Calculated properties

F occupying the oxygen site in a-InGaZnO4 cooled from the melt at 270 K/ps, O site originally coordinated by two Ga (1.90, 2.04 Å) and two In (2.12, 2.30 Å), Fermi level at the CBM, relative to ½F2 and ½O2 | r2SCAN meta-GGA (remark: a learned potential made the glass; not checked against measurements; one site in one model; in a larger cell the conduction band may take its electrons) | E_form, charge state -1 1.16 eV